DFT results

Hf₂MoO₁₀W (No. 6) / MACE-MPA-0 (machine-learned potential) / B_0: 26 GPa